Q: What does DFT-LDA give for Ti3Br5Cl (Cm) (remark: doubtful: it includes the strain energy of another functional's geometry)?
A: The energy of formation is -1.65 eV/atom.

Task: estimate the DFT (PBEsol) result for a neutral Cu interstitial in GdTlS2 (R-3m) (28-atom cell).
Answer: largest shift of a host atom 0.630 Å